First-principles data

CrNi6Sn (P4/mmm, No. 123) | r2SCAN | lattice parameter along the a axis: 3.613 Å | c-axis length: 7.193 Å
Y2SnC (P63/mmc) | PBEsol | V/N: 21.8 Å3/atom
Ca4InPd (C2/c, No. 15), (110)-oriented surface, slab thickness = 14.5 Å | HSE06 (remark: doubtful: it includes the strain energy of another functional's geometry) | E_surf: 0.60 J/m2
Al4AuBa2Ga3 (P-4m2, No. 115), neutral aluminum on the gallium site (4-fold site), 30-site supercell | HISS | N(E) within ~0.4 eV of EF: 0.282 states/eV per atom
AlGa2N5Sc2 (C2/m, No. 12), neutral scandium on the gallium site, 30-site supercell | HSE06 | calculated widest DOS gap near the Fermi level EF: 2.557 eV | calculated occupied-unoccupied gap: 2.557 eV
Al2CaMg2N4 (Cm, No. 8), neutral calcium on the magnesium site (4-fold site), 27-atom cell, μi = μi(pure element) | MACE-MPA-0 (machine-learned potential) | defect formation energy: 0.80 eV
In4LaScY2 (R-3m, No. 166), (10-10)-oriented surface, slab thickness = 7.6 Å | PET-OMAD-S (machine-learned potential) | E_surf: 0.97 J/m2
Na3HgF6 (R3), Au substituting for Hg, 1 in 4 | vdW-DF3-opt1 (remark: doubtful: it includes the strain energy of another functional's geometry) | substitution energy E_sub: -0.07 eV
Cd4Mg3S4Se3 (P1, No. 1) | r2SCAN | calculated widest DOS gap near the Fermi level EF: 2.012 eV | calculated occupied-unoccupied gap: 2.012 eV
Cu3AuAg2In4Sn2 (Fmm2) | PBEsol | V/N: 20.4 Å3/atom
IrPtRh2 (R-3m, No. 166), (11-20)-oriented surface, slab thickness = 4.1 Å | r2SCAN+SOC | electron work function: 4.73 eV
wolframite-type FeVO4 (P2/c), (001) surface, 7.1 Å film | PBEsol (remark: not the ground state) | maximum atom-resolved spin moment: 3.661 μ_B